First-principles data

Crystal & Space group & Method & Bulk modulus [GPa] \\
\hline
ordered Hf0.5Ti0.5Se2 & Imma & DFT (PBEsol) & 43 \\
BaPd2GeAs & I4/mmm & PET-OMAD-S (machine-learned potential) & 88 \\
YAuAgAl & F-43m & DFT (PBEsol) & 105 \\
Rb2TiCl4Br2 & I4/mmm & DFT (PBEsol) & 13 \\
TiNiAl2 & Cmcm & DFT (PBEsol) & 137 \\
NbSiSb & P4/nmm & MACE-MPA-0 (machine-learned potential) & 171 \\
SrAu2Ge2 & P4/nmm & PET-OMat-S (machine-learned potential) & 68 \\
GaSiGe2C3N & Pm & DFT (PBEsol) & 194 \\